Calculated properties

Compound, Case, Functional, Remark, Result
V_N–H complex near the pseudomorphic Al0.25Ga0.75N/GaN(0001) interface, "1.6 Å into the Al0.25Ga0.75N from interface 2, the N face, (000-1), of GaN against Al0.25Ga0.75N", HISS, one site in one model; the passivant doesn't stay bonded at the defect; not checked against measurements, "energy gain on capture of a free H atom (positive if bound) without change of the charge state +2 3.53 eV; energy cost of removing the bound H as a free atom with the Fermi energy at the valence band edge E_v of GaN 2.63 eV; hydrogen binding energy referenced to the isolated atom (Fermi energy at the center of the GaN bandgap, positive if favorable) 2.33 eV"
A-lanthanum oxide, "(N_O–H_i) defect complex, charge +1, spin 1/2, on the O site with 6 La at a mean 2.73 Å, about C1 symmetry, nucleus: La with 6 O at 2.32 to 2.76 Å and 1 N at 2.80 Å, 2.8 Å from the atom with the most spin", DD-PBE0 on HSE06 geometries, this charge is never the stable one, Voronoi atomic spin population ρ -0.005 electrons